{"compound": "CsScWO3F4", "space_group": "P1", "method": "r2SCAN+rVV10", "computed band gap [eV]": 3.57}
{"compound": "Y6In3O2", "space_group": "I4/mmm", "method": "r2SCAN+rVV10", "B0 [GPa]": 72}
{"compound": "Hf2BN", "space_group": "R-3m", "system": "(01-18) surface", "method": "r2SCAN meta-GGA", "E_surf [J/m2]": 1.92}
{"compound": "Li2HgCl4", "space_group": "Cmmm", "method": "r2SCAN+rVV10", "E_f [eV per atom]": -1.54}
{"compound": "NaLa2SbO6", "space_group": "P21/c", "method": "r2SCAN+U", "E_f [eV per atom]": -2.91}
{"compound": "MnFe3", "space_group": "P4/mmm", "method": "r2SCAN meta-GGA", "computed band gap [eV]": 0.00}
{"compound": "PrSmAl2O6", "space_group": "R32", "system": "interstitial H", "method": "r2SCAN meta-GGA", "remark": "4f moments left out", "Eb of one added H atom [eV]": -3.69, "V(host + one H atom) − V(host) [Å^3]": 5.2, "total magnetic moment of the cell with one extra H atom relative to the pristine cell [Bohr magnetons]": 0.00}
{"compound": "KNi3SbO6", "space_group": "C2/m", "method": "r2SCAN+U", "computed band gap [eV]": 2.69}
{"compound": "Mn12P23S", "space_group": "P1", "method": "r2SCAN meta-GGA", "E_f [eV per atom]": -0.40}
{"compound": "Ba2HfTiO6", "space_group": "Fm-3m", "system": "Na(i)", "method": "the study of a defect (r2SCAN, against HSE06's band edges, with one trapped carrier's self-interaction removed)", "formation energy of the defect with the Fermi level at mid-gap, under growth conditions that favour it [eV]": 1.77, "sodium interstitial defect formation energy relative to the pure element, with the Fermi level at midgap [eV]": 1.77}
{"compound": "Os4ZnAl6Si", "space_group": "P1", "method": "DD-r2SCANH with spin-orbit coupling", "offset of the lowest direct gap above the band gap computed with DD-r²SCANH [eV]": 0.16}
{"compound": "Li3In17N18", "space_group": "Pm", "method": "r2SCAN meta-GGA", "B0 [GPa]": 132}